Simulation summary

formula; symmetry; functional; remark; CBM effective mass [m₀]
In2SSe2; Imm2; LDA; -; 0.10
monoclinic Br1 H4 I1 Rb6; C2/m, #12; HSE06; -; 0.47
monoclinic Cd1 S2 Se2 Zn3; Cm, #8; optB86b-vdW; -; 0.11
rhombohedral Mg2 Pb3 S3 Se2; R3m, #160; PBEsol; -; 0.27
monoclinic Ca1 Cl1 O1; C2/m, #12; r2SCAN; -; 1.78
trigonal Ga1 K1 O2; P-3m1, #164; r2SCAN; -; 0.34
rhombohedral Al1 C2 K1 O6; R-3, #148; r2SCAN; -; 1.27
rhombohedral Mg5 Se2 Te3; R3m, #160; PBEsol; -; 0.19
orthorhombic S7 Ta1 Y3; Cmcm, #63; PBEsol; doubtful; 0.31
rhombohedral Ba2 O6 Pb1 Sn1; R3, #146; TM; -; 0.42
TlHSe; I4mm; vdW-DF2; -; 0.66
monoclinic Ag2 C3 Cu1 N3 S2 Se1; Cm, #8; PBEsol; -; 0.52
triclinic Al1 Na1 Se1 Sn1 Te3; P1, #1; r2SCAN; -; 0.57
rhombohedral O6 Pb3 Sn1; R-3, #148; v2-sregTM; -; 2.57
K2HgSiSe4; I-42m; LDA; doubtful; 0.44
orthorhombic Mg5 S1 Se4; Immm, #71; PBEsol; doubtful; 0.29